DFT results

| Formula | Symmetry | Method | Cell volume per atom [Å³/atom] |
|---|---|---|---|
| PdSrTe | I41md | PET-OMAD-S (machine-learned potential) | 26.5 |
| TiV2Ge2 | P4/mbm | DFT-PBEsol | 14.3 |
| NiPdCo3Fe5 | P4mm | SevenNet-l3i5 (machine-learned potential) | 11.9 |
| InAuPd5Sb | Amm2 | DFT-PBEsol | 16.1 |
| La8P4Se2S | C2/m | DFT-PBEsol | 28.0 |
| AgCu2I2Br2 | Cmm2 | DFT (r2SCAN) | 29.7 |
| Sr2NaKBr6 | R3 | PET-OMAD-S (machine-learned potential) | 35.5 |
| Al3AgCu2 | P4/mmm | PET-OMat-S (machine-learned potential) | 14.5 |
| BiSr3Ba3Sb2Cl3 | Cm | hybrid DFT (HSE06) | 38.5 |
| Pt6Rh2CoSc3 | C2/m | DFT-PBEsol | 14.9 |
| Cs2BaSrTe2F2 | P4mm | DFT (LDA) | 30.0 |
| HfScTe4 | P2/m | rVV10 | 31.2 |